Computed values

Within r²SCAN-L, monoclinic PtAuAg10 (No. 8) (remark: doubtful: it includes the strain energy of another functional's geometry) is found to have an energy of mixing from AuAg5 and PtAg5 in the Amm2 structure of -5.109 meV/atom.